Computed values

Crystal; Symmetry; Case; Theory; Remark; Result
dissociation of adsorbed CO2 into adsorbed CO and O on Rh(100); -; -; optB88-vdW//rev-vdW-DF2; the same calculation in rev-vdW-DF2 missed its lab check; "activation energy from the adsorbed reactant 0.24 eV; Ea,app (from the gas-phase reactant) -0.16 eV"
gaseous Si(CH2SiMe3)Cl3; -; name: trichloro(trimethylsilylmethyl)silane; G0W0@ωB97X-D3(BJ)//ωB97X-D3(BJ); -; "binding energy of occupied level 1 counted down from the HOMO, degenerate levels counted once 10.9 eV; binding energy of occupied level 2 counted down from the HOMO, degenerate levels counted once 11.1 eV; binding energy of occupied level 3 counted down from the HOMO, degenerate levels counted once 11.6 eV; binding energy of occupied level 4 counted down from the HOMO, degenerate levels counted once 11.9 eV; binding energy of occupied level 5 counted down from the HOMO, degenerate levels counted once 12.2 eV; binding energy of occupied level 6 counted down from the HOMO, degenerate levels counted once 12.7 eV"
interstitial H near the interface of Al2O3 on cation-terminated In0.5Ga0.5As(001); -; 0.6 Å into the amorphous Al2O3 from interface 1, the upper cation-terminated (001) face of In0.5Ga0.5As against Al2O3, bonded to 1 O at charge +1, bonded to 1 O at charge -1; HSE06; "one site in one model; one charge is only metastable; includes a wider rearrangement of the stack; the H stays a proton, with its electrons on the stack's own atoms; this method missed its lab check; includes rebonding"; mass-weighted displacement ΔQ between charge states +1 and -1 12.8 amu^½ Å
TiAlN2; I41/amd; I trapped at a vacancy of Al; PBEsol on rescaled r²SCAN geometries; "not checked against measurements; the small cell strains the interstitial, raising its energy; the lone vacancy reconstructs, with one Ti atom moved from its own site to a site of Al"; "common logarithm of the vacancy content per matrix atom that puts half of the I in I–vacancy complexes at 100 °C -61.9; common logarithm of the vacancy content per matrix atom that puts half of the I in I–vacancy complexes at 400 °C -34.3; common logarithm of the vacancy content per matrix atom that puts half of the I in I–vacancy complexes at 800 °C -21.4"
amorphous SiO2 surface with 4.1 OH groups per nm²; -; band of the symmetric Si-Cl stretch of Cl bonded to Si (one mode per cell) at the reacting site after the step O-H* + SiHCl3 → O-SiHCl2* + HCl, cell covering 1.5 square nanometres; PBEsol; "not checked against measurements; one small patch, and a learned potential made the glass; the product may have lower forms; less sure, as it couples to atoms that were held"; infrared intensity per cell for polarization perpendicular to the surface 0.0 km/mol
polar Pca2_1 Hf0.5Zr0.5O2(001) slab between the Ti faces of two TiN(111) electrodes shorted together; -; 8 cation planes thick, ordered alloy, rock-salt TiN strained to fit the film, abrupt single-domain model, polarization counted from cubic fluorite, with 1/6 O added for each outermost cation at its top interface, at the top electrode; RPBE on r²SCAN+rVV10 geometries; "the same calculation in r2SCAN+rVV10 missed its lab check; sensitive to spin; includes any change in the interface's bonding"; n-type SBH difference between polarization states (away from minus toward the electrode) 0.12 eV
a-InGaO (In:Ga = 1:5); -; "Ga atom (bonded to 5 O; to 4 O without the defect; 3.76 Å from the defect) at an O vacancy with two H 4.0 and 5.8 Å away (charge +2; as one H on metal and a hydroxyl; the missing O was bonded to 3 Ga; the metals nearest to the vacant site are Ga at 2.1 Å, Ga at 2.2 Å, Ga at 2.6 Å, Ga at 2.8 Å and Ga at 3.0 Å)"; LAK on r²SCAN geometries; "such values missed their lab check; a learned potential made the glass; includes a lasting rearrangement of the glass"; nuclear quadrupole coupling constant C_Q of ⁷¹Ga 16.2 MHz
Nb adatom on free-standing single-layer hexagonal BN with an SW defect; -; at its most stable site; r²SCAN+rVV10; the atom heals the defect; "z − z_mid, with z_mid the mid-plane of the sheet 2.37 Å; Bader partial charge of niobium 0.21 e; atomic moment of niobium by Hirshfeld analysis 4.32 μB; net spin moment 5 μB; minimum Nb–N distance 2.34 Å"
gas-phase proton-transfer reaction PtCl2(CO)2 + HBr → PtBrCl(CO)2 + HCl; -; -; transition-state theory with Eckart tunneling on CCSD(T)//ωB97X-D3(BJ); "the same calculation in ωB97M-V missed its lab check on rates; its basis overbinds saddles with such heavy atoms, so the barrier is probably too low"; "log10 of the high-pressure-limit rate constant (cm³ molecule⁻¹ s⁻¹) at 100 °C -22.0; log10 of the high-pressure-limit rate constant (cm³ molecule⁻¹ s⁻¹) at 200 °C -20.1; log10 of the high-pressure-limit rate constant (cm³ molecule⁻¹ s⁻¹) at 300 °C -18.9; log10 of the high-pressure-limit rate constant (cm³ molecule⁻¹ s⁻¹) at 400 °C -18.0"
Ru(0001) surface with a 1/4 ML p(2×2) oxygen adlayer in hcp hollow sites; -; "W atom (in Cl4W; bonded to 4 Cl, and to O and 2 Ru of the surface) of reacted WCl6 (split into Cl4W (on O and Ru) and 2 × Cl (on Ru)), coverage 0.99 × 10¹⁴ cm⁻²"; PBEsol ΔSCF on r²SCAN+rVV10 geometries; "its lab check passed, but had no case like this; its calibration, in a metal, may not carry over; other products may be lower; less sure for a transition metal in a compound"; W 4f7/2 core-level binding energy relative to EF (calibrated against one experimental peak) 32.72 eV
wurtzite zinc oxide; P6_3mc, hexagonal; Ir(Zn) center, N↑ − N↓ equivalent to 2 μB at q = +1 and 3 μB at q = 0; DD-r²SCAN; "a lower electronic state was found; one vibration describes it poorly; from an extrapolated curve; such barriers missed their lab check, and real ones can be far lower"; "classical electron capture barrier at charge +1 from the configuration coordinate diagram 0.47 eV; Marcus electron-capture barrier, q = +1 0.16 eV; classical hole capture barrier at charge 0 from the configuration coordinate diagram 0.90 eV; activation barrier for capture of a hole at charge 0, Marcus model 0.06 eV"
wurtzite gallium nitride; -; Va(N)-Be(Ga) pair, charge +1, spin 1/2, about C3v symmetry, nucleus: N with 4 Ga at 1.90 to 1.98 Å, 1.9 Å from the atom with the most spin, mean of 6 alike; PBEsol on HSE06 geometries; this charge is never the stable one; "a_iso(¹⁴N) 4.46 MHz; axial part b of the ¹⁴N hyperfine interaction (A∥ = a_iso + 2b) 1.23 MHz; quadrupolar coupling constant CQ for nitrogen-14 0.59 MHz; net spin within the atom's Voronoi cell 0.025 electrons"